Simulation summary

GaMnSi (Pnma, orthorhombic) by optB88-vdW -> calculated E_gap 0.36 eV
Au3GaMg4 (R-3m, rhombohedral) by DFT-r2SCAN -> volume 17.6 Å³ per atom
LiNbO3-type O3TiZn, uniaxial strain ∥ [0001]: +3.6%, transverse dimensions constant by DFT-HSE06 -> average distance from each atom to its closest neighbor 1.888 Å, minimum distance from Zn to its nearest neighbors 2.051 Å, longest Zn–neighbour distance in the first coordination sphere 2.249 Å
VZr8 (I4/mmm, tetragonal), -1.5% biaxial strain parallel to (001) by DFT-r2SCAN -> unit-cell edge length a 10.95 Å, c-axis length 3.276 Å, theoretical density 6.606 g cm⁻³, average distance from each atom to its closest neighbor 2.963 Å, minimum distance from Zr to its nearest neighbors 2.890 Å, longest Zr–neighbour distance in the first coordination sphere 3.397 Å